HISS predicts that the complex formed by Au at a substitutional site and a Si interstitial in diamond cubic Si (Fd-3m) (total magnetic moment 1 μB for q = 0 and 0 μB for q = -1, metastable configuration at q = -1) (remark: it has rearranged away from the named sites; one charge is never the lowest (negative U); this method missed its lab check) has a (1−/0) level relative to the valence band maximum of 1.42 eV and a (1−/0) level's depth below the conduction band minimum of 0.01 eV.